With PBEsol, we obtain for a K-on-Sr substitution (12-fold site) in In1 Sr6 Zn1 [C2/m, no. 12] (1 out of 24) a density of states within about 0.4 eV of the Fermi energy of 0.937 states/eV per atom. Calculations on a (010)-oriented Ag2 In5 Sn1 surface [Cm, no. 8] (d_slab = 4.8 Å) with r2SCAN yield a vacuum work function of 4.12 eV.